Calculated properties

Crystal  Space group  Theory  DOS within ~0.2 eV of E$_{F}$ [states/eV per atom]  Spin polarization P close to the Fermi level [%]  Maximum site-projected spin moment [Bohr magnetons]
Ni$_{2}$Ir  No. 187  r²SCAN  1.313  -65.49  0.945